Simulation summary

When an O atom (neighbours Ga at 1.84 Å (which has 4 O), Ga at 1.86 Å (4 O), Zn at 1.89 Å (4 O); 2.48 Å from the defect) at an O vacancy (charge +2; the missing O was bonded to 3 Ga; nearest metals Ga at 2.5 Å, Ga at 2.7 Å, Ga at 3.3 Å, Zn at 3.3 Å and Zn at 3.4 Å) in amorphous In-Ga-Zn oxide (In:Ga:Zn = 1:2:1) (1 eV broadening, energy scale calibrated to ZnO's measured peak) is calculated with r2SCAN with half a core hole (remark: such values missed their lab check; a learned potential made the glass; includes a lasting rearrangement of the glass), the onset of the O K-edge absorption (where the cross-section reaches 0.25 Mb) is 533.00 eV, the centroid of the O K-edge absorption (over 528 to 548 eV) is 539.34 eV, the peak energy of the O K-edge absorption (1st of 2 peaks) is 536.4 eV and the peak energy of the O K-edge absorption (2nd of 2 peaks) is 540.0 eV.
We ran r2SCAN with half a core hole on an O atom (neighbours Ga at 1.84 Å (which has 4 O), Zn at 1.98 Å (4 O), In at 2.11 Å (5 O); 3.14 Å from the defect) at an O vacancy (charge +2; the missing O was bonded to 2 In and 1 Ga; nearest metals In at 2.2 Å, Ga at 2.3 Å, Zn at 2.8 Å and In at 3.3 Å) in InGaZnO4 (amorphous, low density, 4.75 g/cm³) (spectrum broadened by 1 eV, photon energies calibrated using the experimental ZnO peak) (remark: such values missed their lab check; a learned potential made the glass; includes a lasting rearrangement of the glass) and found that its onset of the O K-edge absorption (where the cross-section reaches 0.25 Mb) is 531.89 eV, its centroid of the O K-edge absorption (over 528 to 548 eV) is 538.65 eV, its peak energy of the O K-edge absorption (1st of 2 peaks) is 536.5 eV and its peak energy of the O K-edge absorption (2nd of 2 peaks) is 538.4 eV.
When an O atom (neighbours Zn at 1.92 Å (which has 4 O), Zn at 2.04 Å (4 O), Zn at 2.06 Å (5 O), In at 2.20 Å (5 O)) in amorphous InZnO_x (In/Zn = 1/3) (quenched structure 3, no defects, broadening of 1 eV, energy axis shifted so the ZnO peak matches experiment) is calculated with r2SCAN with half a core hole (remark: such values missed their lab check; a learned potential made the glass), the onset of the O K-edge absorption (where the cross-section reaches 0.25 Mb) is 531.51 eV, the centroid of the O K-edge absorption (over 528 to 548 eV) is 538.82 eV, the peak energy of the O K-edge absorption (1st of 3 peaks) is 535.0 eV, the peak energy of the O K-edge absorption (2nd of 3 peaks) is 540.8 eV and the peak energy of the O K-edge absorption (3rd of 3 peaks) is 545.0 eV.
When an O atom (neighbours Ga at 1.85 Å (which has 4 O), Ga at 1.85 Å (4 O), Ga at 1.93 Å (5 O)) in amorphous Ga2O3 (defect-free, quenched sample 3, 1 eV broadening, energy scale calibrated to ZnO's measured peak) is calculated with r2SCAN with a full core hole (remark: such values missed their lab check; a learned potential made the glass), the onset of the O K-edge absorption (where the cross-section reaches 0.25 Mb) is 533.30 eV, the centroid of the O K-edge absorption (over 528 to 548 eV) is 538.98 eV, the peak energy of the O K-edge absorption (1st of 4 peaks) is 534.9 eV, the peak energy of the O K-edge absorption (2nd of 4 peaks) is 537.4 eV, the peak energy of the O K-edge absorption (3rd of 4 peaks) is 538.9 eV and the peak energy of the O K-edge absorption (4th of 4 peaks) is 543.4 eV.
When an O atom (of a hydroxyl; neighbours Ga at 1.89 Å (which has 4 O), Zn at 2.04 Å (5 O); H at 1.005 Å; 1.0 Å from the defect) at interstitial H (charge +1; as a hydroxyl; nearest metals Zn at 2.3 Å, Ga at 2.4 Å, Zn at 2.9 Å, Zn at 3.0 Å and In at 3.0 Å) in amorphous mixed oxide of indium, gallium and zinc in the atomic proportions 2:1:1 (spectrum broadened by 1 eV, photon energies calibrated using the experimental ZnO peak) is calculated with r2SCAN with half a core hole (remark: such values missed their lab check; a learned potential made the glass; the structure isn't a minimum in HSE06), the onset of the O K-edge absorption (where the cross-section reaches 0.25 Mb) is 533.57 eV, the centroid of the O K-edge absorption (over 528 to 548 eV) is 540.39 eV, the peak energy of the O K-edge absorption (1st of 2 peaks) is 535.7 eV and the peak energy of the O K-edge absorption (2nd of 2 peaks) is 541.0 eV.
When an O atom (neighbours Ga at 1.87 Å (which has 4 O), Zn at 1.90 Å (4 O), Zn at 1.95 Å (4 O), Zn at 2.21 Å (4 O)) in amorphous mixed oxide of indium, gallium and zinc in the atomic proportions 1:3:6 (quenched structure 3, no defects, broadening of 1 eV, energy axis shifted so the ZnO peak matches experiment) is calculated with r2SCAN with a full core hole (remark: such values missed their lab check; a learned potential made the glass), the onset of the O K-edge absorption (where the cross-section reaches 0.25 Mb) is 532.86 eV, the centroid of the O K-edge absorption (over 528 to 548 eV) is 538.58 eV, the peak energy of the O K-edge absorption (1st of 3 peaks) is 534.6 eV, the peak energy of the O K-edge absorption (2nd of 3 peaks) is 537.4 eV and the peak energy of the O K-edge absorption (3rd of 3 peaks) is 543.5 eV.
We ran r2SCAN with a full core hole on an O atom (neighbours Zn at 2.01 Å (which has 4 O), In at 2.16 Å (6 O), In at 2.17 Å (7 O), In at 2.44 Å (6 O)) in amorphous mixed oxide of indium, gallium and zinc in the atomic proportions 4:1:1 (quenched structure 4, no defects, broadening of 1 eV, energy axis shifted so the ZnO peak matches experiment) (remark: such values missed their lab check; a learned potential made the glass) and found that its onset of the O K-edge absorption (where the cross-section reaches 0.25 Mb) is 531.37 eV, its centroid of the O K-edge absorption (over 528 to 548 eV) is 538.44 eV, its peak energy of the O K-edge absorption (1st of 3 peaks) is 533.2 eV, its peak energy of the O K-edge absorption (2nd of 3 peaks) is 539.4 eV and its peak energy of the O K-edge absorption (3rd of 3 peaks) is 544.9 eV.
We ran r2SCAN with half a core hole on an O atom (neighbours Ga at 1.84 Å (which has 4 O), Zn at 1.96 Å (4 O), In at 2.16 Å (6 O)) in amorphous mixed oxide of indium, gallium and zinc in the atomic proportions 3:1:2 (defect-free melt-quenched model 1, after rearrangement to a lower-energy configuration, 1 eV broadening, energies calibrated against the measured peak of ZnO) (remark: such values missed their lab check; a learned potential made the glass) and found that its onset of the O K-edge absorption (where the cross-section reaches 0.25 Mb) is 531.59 eV, its centroid of the O K-edge absorption (over 528 to 548 eV) is 538.84 eV, its peak energy of the O K-edge absorption (1st of 3 peaks) is 533.8 eV, its peak energy of the O K-edge absorption (2nd of 3 peaks) is 538.3 eV and its peak energy of the O K-edge absorption (3rd of 3 peaks) is 546.8 eV.